Simulation summary

According to harmonic transition-state theory on RPBE//rev-vdW-DF2, the formation of Rh(CH2CHCH2)(CO)* and CO* from Rh(CH2CHCH2)(CO)2* on rhodium (211) precovered with NH at an areal density of 7.5 × 10¹⁴ cm⁻² (simulation cell of 1.07 nm² in the surface plane) (remark: the layer rearranges into a higher form than its reference, and a lower one may exist; an earlier saddle may be higher; may be too fast, as any rise to the separated fragments isn't counted) has a log10(k_f/s⁻¹) at 200 °C of 12.3, a log10(k_f/s⁻¹) at 300 °C of 12.4, a log10(k_f/s⁻¹) at 400 °C of 12.4 and a log₁₀ of the reaction probability per gas-surface collision at 300 °C, without blocking by the layer of -7.7. At the r2SCAN level, F trapped at a vacancy of W in WC in P-6m2 (F next to 2 W and 6 C) shows a F LVM energy (lowest of 3 modes, fixed host) of 46 meV, an energy quantum of the second-highest of the three localised fluorine vibrations with the host held fixed of 56 meV and an energy of the highest of the three local vibrational modes of F in a frozen host lattice of 78 meV.